DFT results

* pristine molybdenum (110) substrate, surface Mo atom (bonded to 10 Mo, and to 2 F of the adsorbate; 0.1 Å above the adsorbate-free surface's top heavy atom) beside reacted ClF3 (split into Cl (on Mo) and 3 × F (on Mo)), coverage 0.89 × 10¹⁴ cm⁻²: r²SCAN on r²SCAN+rVV10 geometries (remark: other products may be lower) net Bader charge of the molybdenum atom in the ground state 0.33 e, Bader charge on Mo in the core-hole state, including the charge of the hole -0.07 e